DFT results

r2SCAN, for the best-conducting or the mean polarisation predicts that CoNiSi4 [P4/mmm] (remark: above a zero of ε1 at 1.57 eV that is too damped to count) has an energy of the lowest-lying plasmon mode for the most conducting or the mean polarization of 20.60 eV.
DFT (r2SCAN) gives rock-salt YS a formation energy of -2.3 eV atom⁻¹.
r2SCAN+rVV10 predicts that ZnH2Se2O8 [P21/c] has an incompressibility of 41 GPa.
DFT (r2SCAN) gives Ce6HoO12 [R-3] a volume of 15 Å^3/atom.